DFT results

When the reaction O-H* + Hf(NMe2)4 → O-Hf(NMe2)3* + HNMe2 (Hf(NMe2)4 = tetrakis(dimethylamido)hafnium) at a full inhibitor layer of isopropanol (bound by iPrOH + OH* → C3H7O* + H2O; 5.0 per nm²), less one molecule per cell, on a-HfO₂ (6.7 OH/nm²) (1.19 nm² cell) is calculated with r2SCAN+rVV10 (remark: not checked against measurements; one patch of a glass that a learned potential made), the transition-state energy (relative to the separated reactants) is 1.68 eV, the activation barrier (from the adsorbed state) is 2.40 eV, the shift of the transition-state energy by the inhibitor (inhibited less uninhibited surface, each at its best site) is 3.73 eV, the reaction energy (from the separated reactants to the adsorbed products) is 0.97 eV and the reaction energy (from the separated reactants to the separated products) is 0.87 eV.
We ran r2SCAN+rVV10 on the reaction MoO2Cl2 → MoO2Cl2* (between the inhibitors) at a full inhibitor layer of pyridine (bound by pyridine → C5H4N* + ½ H2; 4.6 per nm²) on bare Mo(110) (1.54 nm² cell) (remark: not checked against measurements; the inhibitors move aside, over an unknown barrier; the top may be a constrained point on the way into the layer; the top may be too high) and found that its transition-state energy (relative to the separated reactants) is -0.90 eV.
When the reaction C7H18NSi* + H2O → SiMe3(NEt2) + OH* at a full inhibitor layer of (diethylamino)trimethylsilane (bound by SiMe3(NEt2) → SiC7H18N* + ½ H2; 1.9 per nm²) on clean ruthenium (0001) surface (1.57 nm² cell) is calculated with optB88-vdW//r2SCAN+rVV10 (remark: r2SCAN+rVV10 missed its lab check on layers' densities and losses), the transition-state energy (relative to the separated reactants) is 0.63 eV and the reaction energy (from the separated reactants to the adsorbed products) is -0.62 eV.
We ran HSE06-D3(BJ)//r2SCAN+rVV10 on the reaction Ru(tmm)(CO)3 → Ru(tmm)(CO)2* + CO (Ru(tmm)(CO)3 = tricarbonyl(trimethylenemethane)ruthenium) at a full inhibitor layer of aniline (bound by aniline + OH* → C6H6N* + H2O; 4.3 per nm²), less one molecule per cell, on a-InGaZnO₄ (6.9 OH/nm²) (1.16 nm² cell) (remark: not checked against measurements; a higher saddle may lie on the way; one patch of a glass that a learned potential made; the slab has a lower form) and found that its transition-state energy (relative to the separated reactants) is 2.56 eV, its activation barrier (from the adsorbed state) is 3.27 eV and its shift of the transition-state energy by the inhibitor (inhibited less uninhibited surface, each at its best site) is 1.84 eV.
We ran optB88-vdW//r2SCAN+rVV10 on the reaction [C4H9O3P]* + MoCl5 → Cl* + [C4H9O3P]MoCl4* at a full inhibitor layer of butylphosphonic acid (bound by BuPO3H2 → PC4H10O3* + H*; 2.8 per nm²), less one molecule per cell, on wurtzite-type CoO(0001) surface with a bridging OH coverage of 5.7 nm⁻² (model of the native oxide of Co) (1.40 nm² cell) (remark: not checked against measurements; a lower path may exist; from a constrained structure, not a true saddle; its electronic state is in doubt; the reference layer relaxed to a lower form; the top may be a constrained point on the way into the layer; this method nearly closes the oxide's gap) and found that its transition-state energy (relative to the separated reactants) is -0.85 eV.
We ran optB88-vdW//r2SCAN+rVV10 on the reaction RuO4 → RuO3* + O* at a full inhibitor layer of 1-hexyne (bound by BuCCH → C6H9* + ½ H2; 5.6 per nm²) on clean (100) surface of TiN (1.78 nm² cell) (remark: not checked against measurements; a surface atom is drawn up, over an unknown barrier; the inhibitors move aside, over an unknown barrier; the top may be a constrained point on the way into the layer; the top of the way in, as none of the reaction's own was located) and found that its transition-state energy (relative to the separated reactants) is -0.53 eV and its shift of the transition-state energy by the inhibitor (inhibited less uninhibited surface, each at its best site) is 5.54 eV.
When the reaction O-H* + AlH3(NMe3) → O-AlH2(NMe3)* + H2 (AlH3(NMe3) = trihydrido(trimethylamine)aluminium) at a full inhibitor layer of (dimethylamino)trimethylsilane (bound by SiMe3(NMe2) + H* → SiC3H9* + C2H7N; 2.8 per nm²), less one molecule per cell, on a-SiO₂ (4.1 OH/nm²) (1.45 nm² cell) is calculated with HSE06-D3(BJ)//r2SCAN+rVV10 (remark: not checked against measurements; one patch of a glass that a learned potential made; the slab has a lower form), the transition-state energy (relative to the separated reactants) is 0.23 eV, the activation barrier (from the adsorbed state) is 0.91 eV, the shift of the transition-state energy by the inhibitor (inhibited less uninhibited surface, each at its best site) is 0.99 eV, the reaction energy (from the separated reactants to the adsorbed products) is -1.49 eV and the reaction energy (from the separated reactants to the separated products) is -1.70 eV.
When the reaction SiH3(NSi2H6) → SiH2(NSi2H6)* + H* at a full inhibitor layer of butanethiol (bound by BuSH → C4H9S* + ½ H2; 6.1 per nm²), less one molecule per cell, on clean tungsten (110) surface (1.48 nm² cell) is calculated with r2SCAN+rVV10 (remark: not checked against measurements; other bonds change too; the reference layer relaxed to a lower form; the top may be a constrained point on the way into the layer), the transition-state energy (relative to the separated reactants) is -0.04 eV and the shift of the transition-state energy by the inhibitor (inhibited less uninhibited surface, each at its best site) is 6.88 eV.
When the reaction O-[C3H9Si]* + MoO2Cl2 → O-MoO2Cl* + [C3H9Si]Cl at a full inhibitor layer of (dimethylamino)trimethylsilane (bound by SiMe3(NMe2) + H* → SiC3H9* + C2H7N; 2.3 per nm²) on hydroxylated rutile SnO₂(110), with 4.7 terminal OH and 4.7 bridging OH per nm² (1.29 nm² cell) is calculated with HSE06-D3(BJ)//r2SCAN+rVV10 (remark: not checked against measurements; an unconfirmed saddle; sensitive to the slab's thickness), the transition-state energy (relative to the separated reactants) is 1.84 eV and the activation barrier (from the adsorbed state) is 2.30 eV.
When the reaction N-H* + HfCl4 → N-HfCl3* + HCl at a full inhibitor layer of octylphosphonic acid (bound by OctPO3H2 + NH2* → PC8H18O3* + NH3; 4.3 per nm²) on non-crystalline Si₃N₄ with 4.3 surface NH₂ and 4.3 surface NH per square nanometer (1.16 nm² cell) is calculated with rev-vdW-DF2//r2SCAN+rVV10 (remark: not checked against measurements; from a constrained structure, not a true saddle; its edge-sharing tetrahedra may be unusually reactive; one patch of a glass that a learned potential made; the slab has a lower form), the transition-state energy (relative to the separated reactants) is 3.58 eV, the activation barrier (from the adsorbed state) is 3.89 eV and the shift of the transition-state energy by the inhibitor (inhibited less uninhibited surface, each at its best site) is 4.65 eV.
When the reaction Si2Cl6 → Si(SiCl3)Cl2* + Cl* at a full inhibitor layer of aniline (bound by aniline → C6H6N* + ½ H2; 5.4 per nm²) on clean copper (111) surface (1.48 nm² cell) is calculated with r2SCAN+rVV10 (remark: not checked against measurements; a surface atom is drawn up, over an unknown barrier; from a constrained structure, not a true saddle; its electronic state is in doubt), the transition-state energy (relative to the separated reactants) is 2.75 eV, the activation barrier (from the adsorbed state) is 3.09 eV and the shift of the transition-state energy by the inhibitor (inhibited less uninhibited surface, each at its best site) is 2.76 eV.
We ran r2SCAN+rVV10 on the reaction O-H* + AlMe2(OiPr) → O-AlMe2* + iPrOH (AlMe2(OiPr) = isopropoxodimethylaluminium) at a full inhibitor layer of (dimethylamino)trimethylsilane (bound by SiMe3(NMe2) + H* → SiC3H9* + C2H7N; 2.7 per nm²) on a-Al₂O₃ (7.2 OH/nm²) (1.11 nm² cell) (remark: not checked against measurements; one patch of a glass that a learned potential made; the slab has a lower form; the top may be a constrained point on the way into the layer) and found that its transition-state energy (relative to the separated reactants) is -0.26 eV and its activation barrier (from the adsorbed state) is 1.06 eV.
When the reaction MoO2Cl2 → MoO2Cl* + Cl* at a full inhibitor layer of (dimethylamino)trimethylsilane (bound by SiMe3(NMe2) → SiC5H14N* + ½ H2; 2.0 per nm²) on clean rhodium (111) surface (0.99 nm² cell) is calculated with r2SCAN+rVV10 (remark: not checked against measurements; r2SCAN+rVV10's magnetism here may be an artefact), the transition-state energy (relative to the separated reactants) is -1.09 eV, the activation barrier (from the adsorbed state) is 1.04 eV and the reaction energy (from the separated reactants to the adsorbed products) is -2.77 eV.
When the reaction N-H* + Hf(MeCp)2Me(OMe) → N-Hf(MeCp)2Me* + MeOH (Hf(MeCp)2Me(OMe) = methoxo(methyl)bis(methylcyclopentadienyl)hafnium) on Si(100)(2×1) saturated with one NH₂/H pair per dimer (all NH₂ on one side of the row) (1.18 nm² cell) is calculated with optB88-vdW//r2SCAN+rVV10 (remark: r2SCAN+rVV10 missed its lab check on barriers; a lower path may exist), the transition-state energy (relative to the separated reactants) is 0.11 eV.
We ran rev-vdW-DF2//r2SCAN+rVV10 on the reaction HfCp(NMe2)3 → C11H22HfN3* + H* (by C-H scission; HfCp(NMe2)3 = (cyclopentadienyl)tris(dimethylamido)hafnium) on bare NiAl(110) (0.92 nm² cell) (remark: r2SCAN+rVV10 missed its lab check on barriers) and found that its transition-state energy (relative to the separated reactants) is 0.01 eV.
When the reaction [C6H5N]H* + Ru(EtCp)2 → [C6H5N]Ru(EtCp)* + EtCpH (Ru(EtCp)2 = bis(ethylcyclopentadienyl)ruthenium) at a full inhibitor layer of aniline (bound by aniline + OH* → C6H6N* + H2O; 2.7 per nm²), less one molecule per cell, on amorphous MoO₃ with 4.1 OH/nm² (model of the native oxide on Mo) (1.46 nm² cell) is calculated with optB88-vdW//r2SCAN+rVV10 (remark: not checked against measurements; one patch of a glass that a learned potential made), the transition-state energy (relative to the separated reactants) is 1.05 eV, the activation barrier (from the adsorbed state) is 2.30 eV and the reaction energy (from the separated reactants to the adsorbed products) is 0.06 eV.
When the reaction [C6H5N]H* + Hf(NMe2)4 → [C6H5N]Hf(NMe2)3* + HNMe2 (Hf(NMe2)4 = tetrakis(dimethylamido)hafnium) at a full inhibitor layer of aniline (bound by aniline → C6H6N* + H*; 3.6 per nm²) on clean CoSi₂(111) terminated by a Si-Co-Si trilayer (1.10 nm² cell) is calculated with optB88-vdW//r2SCAN+rVV10 (remark: not checked against measurements; from a constrained structure, not a true saddle), the transition-state energy (relative to the separated reactants) is 4.78 eV and the activation barrier (from the adsorbed state) is 5.78 eV.
When the reaction Ru(tmm)(CO)3 → Ru(tmm)(CO)2* + CO (Ru(tmm)(CO)3 = tricarbonyl(trimethylenemethane)ruthenium) at a full inhibitor layer of 3-hexyne (bound by hexyne + H* → C6H11*; 2.7 per nm²) on amorphous WO3 with 4.1 OH per nm² (a model of tungsten's native oxide) (1.46 nm² cell) is calculated with rev-vdW-DF2//r2SCAN+rVV10 (remark: not checked against measurements; from a constrained structure, not a true saddle; one patch of a glass that a learned potential made), the transition-state energy (relative to the separated reactants) is 1.80 eV, the activation barrier (from the adsorbed state) is 2.37 eV and the shift of the transition-state energy by the inhibitor (inhibited less uninhibited surface, each at its best site) is 0.73 eV.